Computed values

Formula, Symmetry, Case, Method, Result
hexagonal GaPd2Ca, P63/mmc, -, DFT-r2SCAN, "r2SCAN square-wire resistivity ρ (w = 8 nm, T = 300 K, any SOC correction included) 16.3 μΩ cm; electron transport relaxation time τ_tr at 300 K (Drude model, r2SCAN, incl. any SOC correction) 11.5 fs; Ziman resistivity ρ_e-ph at T = 77 K (r²SCAN plus SOC correction, if any) 2.36 μΩ cm; ω_p (r2SCAN + SOC correction, if any) 6.10 eV; (1/ρ)(dρ/dT) of the phonon-limited resistivity at 300 K in r2SCAN with any SOC correction 0.346 % per K; ratio of the largest to the smallest principal resistivity 2.46"
Ti6C3O2, C2/m, -, DFT-r2SCAN, "r2SCAN square-wire resistivity ρ (w = 8 nm, T = 300 K, any SOC correction included) 45.8 μΩ cm; electron transport relaxation time τ_tr at 300 K (Drude model, r2SCAN, incl. any SOC correction) 19.4 fs; Ziman resistivity ρ_e-ph at T = 77 K (r²SCAN plus SOC correction, if any) 1.52 μΩ cm; ω_p (r2SCAN + SOC correction, if any) 2.95 eV; (1/ρ)(dρ/dT) of the phonon-limited resistivity at 300 K in r2SCAN with any SOC correction 0.475 % per K; resistivity anisotropy ρ_max/ρ_min (r2SCAN, with any spin-orbit correction) 1.47"
Zr3SiN, Cmcm, -, DFT-r2SCAN, "r2SCAN square-wire resistivity ρ (w = 8 nm, T = 300 K, any SOC correction included) 26.7 μΩ cm; electron transport relaxation time τ_tr at 300 K (Drude model, r2SCAN, incl. any SOC correction) 13.8 fs; Ziman resistivity ρ_e-ph at T = 77 K (r²SCAN plus SOC correction, if any) 3.17 μΩ cm; ω_p (r2SCAN + SOC correction, if any) 3.32 eV; temperature coefficient of the phonon-limited resistivity at 300 K 0.406 % per K; resistivity anisotropy ρ_max/ρ_min (r2SCAN, with any spin-orbit correction) 3.73"
Ca2Pd2Ge, C2/c, -, DFT-r2SCAN, "r2SCAN square-wire resistivity ρ (w = 8 nm, T = 300 K, any SOC correction included) 45.4 μΩ cm; electron transport relaxation time τ_tr at 300 K (Drude model, r2SCAN, incl. any SOC correction) 8.6 fs; Ziman resistivity ρ_e-ph at T = 77 K (r²SCAN plus SOC correction, if any) 10.27 μΩ cm; ω_p (r2SCAN + SOC correction, if any) 3.24 eV; (1/ρ)(dρ/dT) of the phonon-limited resistivity at 300 K in r2SCAN with any SOC correction 0.350 % per K; resistivity anisotropy ρ_max/ρ_min (r2SCAN, with any spin-orbit correction) 4.80"
Y2AsSe, R-3m, spin-orbit: if heavy, DFT-r2SCAN, "r2SCAN square-wire resistivity ρ (w = 8 nm, T = 300 K, any SOC correction included) 39.2 μΩ cm"
hexagonal Ti3GaN2, P63/mmc, -, DFT-r2SCAN, "r2SCAN square-wire resistivity ρ (w = 8 nm, T = 300 K, any SOC correction included) 92.0 μΩ cm; electron transport relaxation time τ_tr at 300 K (Drude model, r2SCAN, incl. any SOC correction) 8.4 fs; Ziman resistivity ρ_e-ph at T = 77 K (r²SCAN plus SOC correction, if any) 5.25 μΩ cm; ω_p (r2SCAN + SOC correction, if any) 2.77 eV; temperature coefficient of the phonon-limited resistivity at 300 K 0.463 % per K; resistivity anisotropy ρ_max/ρ_min (r2SCAN, with any spin-orbit correction) 1.10"
cubic CdCu2Zr, Fm-3m, -, DFT-r2SCAN, "r2SCAN square-wire resistivity ρ (w = 8 nm, T = 300 K, any SOC correction included) 30.5 μΩ cm; electron transport relaxation time τ_tr at 300 K (Drude model, r2SCAN, incl. any SOC correction) 15.8 fs; Ziman resistivity ρ_e-ph at T = 77 K 3.01 μΩ cm; ω_p (r2SCAN + SOC correction, if any) 4.32 eV; (1/ρ)(dρ/dT) of the phonon-limited resistivity at 300 K in r2SCAN with any SOC correction 0.353 % per K; resistivity anisotropy ρ_max/ρ_min (r2SCAN, with any spin-orbit correction) 1.00"
BaCuSi, P63/mmc, spin-orbit: if heavy, DFT-r2SCAN, "r2SCAN square-wire resistivity ρ (w = 8 nm, T = 300 K, any SOC correction included) 30.2 μΩ cm"
rhombohedral Al17La2, R-3m, -, DFT-r2SCAN, "r2SCAN square-wire resistivity ρ (w = 8 nm, T = 300 K, any SOC correction included) 37.9 μΩ cm; electron transport relaxation time τ_tr at 300 K (Drude model, r2SCAN, incl. any SOC correction) 6.9 fs; Ziman resistivity ρ_e-ph at T = 77 K (r²SCAN plus SOC correction, if any) 3.75 μΩ cm; ω_p (r2SCAN + SOC correction, if any) 5.24 eV; (1/ρ)(dρ/dT) of the phonon-limited resistivity at 300 K in r2SCAN with any SOC correction 0.374 % per K; ratio of the largest to the smallest principal resistivity 1.09"
inverse perovskite InLa3N, -, -, DFT-r2SCAN, "r2SCAN square-wire resistivity ρ (w = 8 nm, T = 300 K, any SOC correction included) 56.9 μΩ cm; electron transport relaxation time τ_tr at 300 K (Drude model, r2SCAN, incl. any SOC correction) 13.0 fs; Ziman resistivity ρ_e-ph at T = 77 K (r²SCAN plus SOC correction, if any) 6.79 μΩ cm; ω_p (r2SCAN + SOC correction, if any) 3.08 eV; (1/ρ)(dρ/dT) of the phonon-limited resistivity at 300 K in r2SCAN with any SOC correction 0.365 % per K; resistivity anisotropy ρ_max/ρ_min (r2SCAN, with any spin-orbit correction) 1.00"
monoclinic VNb2C2, C2/c, spin-orbit: if heavy, DFT-r2SCAN, "r2SCAN square-wire resistivity ρ (w = 8 nm, T = 300 K, any SOC correction included) 43.2 μΩ cm"
Pr2C2H, C2/c, -, DFT-r2SCAN, "r2SCAN square-wire resistivity ρ (w = 8 nm, T = 300 K, any SOC correction included) 113.2 μΩ cm; electron transport relaxation time τ_tr at 300 K (Drude model, r2SCAN, incl. any SOC correction) 12.5 fs; Ziman resistivity ρ_e-ph at T = 77 K 10.73 μΩ cm; ω_p (r2SCAN + SOC correction, if any) 2.33 eV; (1/ρ)(dρ/dT) of the phonon-limited resistivity at 300 K in r2SCAN with any SOC correction 0.409 % per K; resistivity anisotropy ρ_max/ρ_min (r2SCAN, with any spin-orbit correction) 2.41"
hexagonal Zn5Dy, P6/mmm, -, DFT-r2SCAN, "r2SCAN square-wire resistivity ρ (w = 8 nm, T = 300 K, any SOC correction included) 22.5 μΩ cm; electron mean free time in the Drude model at 300 K 9.8 fs; Ziman resistivity ρ_e-ph at T = 77 K (r²SCAN plus SOC correction, if any) 3.46 μΩ cm; unscreened plasma frequency ω_p from the r²SCAN functional 5.32 eV; (1/ρ)(dρ/dT) of the phonon-limited resistivity at 300 K in r2SCAN with any SOC correction 0.348 % per K; resistivity anisotropy ρ_max/ρ_min (r2SCAN, with any spin-orbit correction) 1.62"
Ti6ON5, C2/m, -, DFT-r2SCAN, "r2SCAN square-wire resistivity ρ (w = 8 nm, T = 300 K, any SOC correction included) 40.3 μΩ cm; electron transport relaxation time τ_tr at 300 K (Drude model, r2SCAN, incl. any SOC correction) 5.4 fs; Ziman resistivity ρ_e-ph at T = 77 K (r²SCAN plus SOC correction, if any) 2.53 μΩ cm; ω_p (r2SCAN + SOC correction, if any) 4.92 eV; (1/ρ)(dρ/dT) of the phonon-limited resistivity at 300 K in r2SCAN with any SOC correction 0.439 % per K; resistivity anisotropy ρ_max/ρ_min (r2SCAN, with any spin-orbit correction) 1.71"
In3Se4, R-3m, -, DFT-r2SCAN, "r2SCAN square-wire resistivity ρ (w = 8 nm, T = 300 K, any SOC correction included) 93.9 μΩ cm; electron transport relaxation time τ_tr at 300 K (Drude model, r2SCAN, incl. any SOC correction) 4.5 fs; Ziman resistivity ρ_e-ph at T = 77 K (r²SCAN plus SOC correction, if any) 22.60 μΩ cm; ω_p (r2SCAN + SOC correction, if any) 3.31 eV; (1/ρ)(dρ/dT) of the phonon-limited resistivity at 300 K in r2SCAN with any SOC correction 0.340 % per K; resistivity anisotropy ρ_max/ρ_min (r2SCAN, with any spin-orbit correction) 7.47"
trigonal InPd3Er2, P-3m1, -, DFT-r2SCAN, "r2SCAN square-wire resistivity ρ (w = 8 nm, T = 300 K, any SOC correction included) 43.8 μΩ cm; electron transport relaxation time τ_tr at 300 K (Drude model, r2SCAN, incl. any SOC correction) 7.7 fs; Ziman resistivity ρ_e-ph at T = 77 K (r²SCAN plus SOC correction, if any) 7.30 μΩ cm; ω_p (r2SCAN + SOC correction, if any) 4.44 eV; (1/ρ)(dρ/dT) of the phonon-limited resistivity at 300 K in r2SCAN with any SOC correction 0.340 % per K; ratio of the largest to the smallest principal resistivity 1.29"
orthorhombic V2B3, Cmcm, spin-orbit: if heavy, DFT-r2SCAN, "r2SCAN square-wire resistivity ρ (w = 8 nm, T = 300 K, any SOC correction included) 20.4 μΩ cm"
rock-salt zirconium nitride, Fm-3m, -, DFT-r2SCAN, "r2SCAN square-wire resistivity ρ (w = 8 nm, T = 300 K, any SOC correction included) 20.8 μΩ cm; electron transport relaxation time τ_tr at 300 K (Drude model, r2SCAN, incl. any SOC correction) 4.3 fs; Ziman resistivity ρ_e-ph at T = 77 K 1.39 μΩ cm; ω_p (r2SCAN + SOC correction, if any) 8.90 eV; (1/ρ)(dρ/dT) of the phonon-limited resistivity at 300 K in r2SCAN with any SOC correction 0.421 % per K; resistivity anisotropy ρ_max/ρ_min (r2SCAN, with any spin-orbit correction) 1.00"
rhombohedral CdAgCs2, R3m, -, DFT-r2SCAN, "r2SCAN square-wire resistivity ρ (w = 8 nm, T = 300 K, any SOC correction included) 48.1 μΩ cm; electron mean free time in the Drude model at 300 K 15.7 fs; Ziman resistivity ρ_e-ph at T = 77 K (r²SCAN plus SOC correction, if any) 7.29 μΩ cm; unscreened plasma frequency ω_p from the r²SCAN functional 3.20 eV; (1/ρ)(dρ/dT) of the phonon-limited resistivity at 300 K in r2SCAN with any SOC correction 0.337 % per K; resistivity anisotropy ρ_max/ρ_min (r2SCAN, with any spin-orbit correction) 1.87"
orthorhombic V2NbB4, Immm, -, DFT-r2SCAN, "r2SCAN square-wire resistivity ρ (w = 8 nm, T = 300 K, any SOC correction included) 21.6 μΩ cm; electron transport relaxation time τ_tr at 300 K (Drude model, r2SCAN, incl. any SOC correction) 15.6 fs; Ziman resistivity ρ_e-ph at T = 77 K (r²SCAN plus SOC correction, if any) 0.65 μΩ cm; ω_p (r2SCAN + SOC correction, if any) 4.91 eV; (1/ρ)(dρ/dT) of the phonon-limited resistivity at 300 K in r2SCAN with any SOC correction 0.473 % per K; resistivity anisotropy ρ_max/ρ_min (r2SCAN, with any spin-orbit correction) 1.32"
orthorhombic InAg3Ba4, Pmm2, -, DFT-r2SCAN, "r2SCAN square-wire resistivity ρ (w = 8 nm, T = 300 K, any SOC correction included) 63.4 μΩ cm; electron mean free time in the Drude model at 300 K 10.8 fs; Ziman resistivity ρ_e-ph at T = 77 K (r²SCAN plus SOC correction, if any) 16.49 μΩ cm; unscreened plasma frequency ω_p from the r²SCAN functional 2.53 eV; (1/ρ)(dρ/dT) of the phonon-limited resistivity at 300 K in r2SCAN with any SOC correction 0.338 % per K; resistivity anisotropy ρ_max/ρ_min (r2SCAN, with any spin-orbit correction) 4.43"
cubic YLa3O, Pm-3m, -, DFT-r2SCAN, "r2SCAN square-wire resistivity ρ (w = 8 nm, T = 300 K, any SOC correction included) 56.0 μΩ cm; electron transport relaxation time τ_tr at 300 K (Drude model, r2SCAN, incl. any SOC correction) 8.0 fs; Ziman resistivity ρ_e-ph at T = 77 K (r²SCAN plus SOC correction, if any) 7.81 μΩ cm; ω_p (r2SCAN + SOC correction, if any) 4.02 eV; (1/ρ)(dρ/dT) of the phonon-limited resistivity at 300 K in r2SCAN with any SOC correction 0.346 % per K; resistivity anisotropy ρ_max/ρ_min (r2SCAN, with any spin-orbit correction) 1.00"
Sr3ZnAl4, P63mc, spin-orbit: if heavy, DFT-r2SCAN, "r2SCAN square-wire resistivity ρ (w = 8 nm, T = 300 K, any SOC correction included) 61.8 μΩ cm"
rock-salt scandium monosulfide, Fm-3m, spin-orbit: if heavy, DFT-r2SCAN, "r2SCAN square-wire resistivity ρ (w = 8 nm, T = 300 K, any SOC correction included) 38.2 μΩ cm"
cubic InMoZr2, Fm-3m, spin-orbit: if heavy, DFT-r2SCAN, "r2SCAN square-wire resistivity ρ (w = 8 nm, T = 300 K, any SOC correction included) 58.6 μΩ cm"
trigonal Zr2YN3, P-3m1, spin-orbit: if heavy, DFT-r2SCAN, "r2SCAN square-wire resistivity ρ (w = 8 nm, T = 300 K, any SOC correction included) 30.0 μΩ cm"
Nb4CuSi, P4/mcc, -, DFT-r2SCAN, "r2SCAN square-wire resistivity ρ (w = 8 nm, T = 300 K, any SOC correction included) 50.8 μΩ cm; electron mean free time in the Drude model at 300 K 6.53 fs; Ziman resistivity ρ_e-ph at T = 77 K (r²SCAN plus SOC correction, if any) 11.43 μΩ cm; unscreened plasma frequency ω_p from the r²SCAN functional 3.21 eV; (1/ρ)(dρ/dT) of the phonon-limited resistivity at 300 K in r2SCAN with any SOC correction 0.362 % per K; resistivity anisotropy ρ_max/ρ_min (r2SCAN, with any spin-orbit correction) 2.27"
monoclinic PdNiSi2, P21/m, -, DFT-r2SCAN, "r2SCAN square-wire resistivity ρ (w = 8 nm, T = 300 K, any SOC correction included) 23.1 μΩ cm; electron transport relaxation time τ_tr at 300 K (Drude model, r2SCAN, incl. any SOC correction) 11.6 fs; Ziman resistivity ρ_e-ph at T = 77 K (r²SCAN plus SOC correction, if any) 2.16 μΩ cm; ω_p (r2SCAN + SOC correction, if any) 5.19 eV; (1/ρ)(dρ/dT) of the phonon-limited resistivity at 300 K in r2SCAN with any SOC correction 0.377 % per K; resistivity anisotropy ρ_max/ρ_min (r2SCAN, with any spin-orbit correction) 1.14"
orthorhombic In4La, Cmmm, spin-orbit: if heavy, DFT-r2SCAN, "r2SCAN square-wire resistivity ρ (w = 8 nm, T = 300 K, any SOC correction included) 46.5 μΩ cm"
tetragonal Al2Ga2Sr, I4/mmm, -, DFT-r2SCAN, "r2SCAN square-wire resistivity ρ (w = 8 nm, T = 300 K, any SOC correction included) 38.9 μΩ cm; electron transport relaxation time τ_tr at 300 K (Drude model, r2SCAN, incl. any SOC correction) 9.8 fs; Ziman resistivity ρ_e-ph at T = 77 K (r²SCAN plus SOC correction, if any) 4.36 μΩ cm; unscreened plasma frequency ω_p from the r²SCAN functional 4.41 eV; (1/ρ)(dρ/dT) of the phonon-limited resistivity at 300 K in r2SCAN with any SOC correction 0.362 % per K; resistivity anisotropy ρ_max/ρ_min (r2SCAN, with any spin-orbit correction) 2.80"
Nb3S2, I4/mmm, -, DFT-r2SCAN, "r2SCAN square-wire resistivity ρ (w = 8 nm, T = 300 K, any SOC correction included) 35.4 μΩ cm; electron transport relaxation time τ_tr at 300 K (Drude model, r2SCAN, incl. any SOC correction) 8.7 fs; Ziman resistivity ρ_e-ph at T = 77 K (r²SCAN plus SOC correction, if any) 4.29 μΩ cm; unscreened plasma frequency ω_p from the r²SCAN functional 4.18 eV; (1/ρ)(dρ/dT) of the phonon-limited resistivity at 300 K in r2SCAN with any SOC correction 0.373 % per K; resistivity anisotropy ρ_max/ρ_min (r2SCAN, with any spin-orbit correction) 10.37"
Y2MgZn3, P-3m1, -, DFT-r2SCAN, "r2SCAN square-wire resistivity ρ (w = 8 nm, T = 300 K, any SOC correction included) 73.0 μΩ cm; electron transport relaxation time τ_tr at 300 K (Drude model, r2SCAN, incl. any SOC correction) 6.9 fs; Ziman resistivity ρ_e-ph at T = 77 K (r²SCAN plus SOC correction, if any) 13.40 μΩ cm; ω_p (r2SCAN + SOC correction, if any) 3.25 eV; (1/ρ)(dρ/dT) of the phonon-limited resistivity at 300 K in r2SCAN with any SOC correction 0.348 % per K; resistivity anisotropy ρ_max/ρ_min (r2SCAN, with any spin-orbit correction) 1.43"